| crystal | space group | system | method | remark | E_vac − EF [eV] |
|---|---|---|---|---|---|
| ZrRuIn | Cmcm, No. 63 | (001) facet, 11.0 Å film | WC | - | 3.65 |
| Mn3P | - | (001) film, about 9 Å thick, with V for the outermost Mn | DFT-PBEsol | doubtful | 4.39 |
| NpAs2 | P4/nmm | (100) surface, 9.8 Å film | DFT-PBEsol | - | 3.90 |
| CaSb | P63/mmc | (11-20) surface, 14.2 Å film | DFT-r2SCAN | doubtful | 3.78 |
| Mn₃Fe₃Ni₄ | P4/mmm, No. 123 | (110) facet, 3.5 Å film | DFT-r2SCAN | - | 4.38 |
| Ba₂Au₅Ga | - | thin (100)-oriented layer, about 10 Å thick (on the ordered crystal's own axes) | DFT-PBEsol | - | 3.85 |
| TaNb₈ | - | thin (100)-oriented layer, about 10 Å thick, with Cr for the outermost Nb | DFT-r2SCAN | doubtful | 3.67 |
| Sc₃Pt₂Sn₃ | P6̄2m, No. 189 | (101̄0) facet, 19.3 Å film | r2SCAN+SOC | - | 3.89 |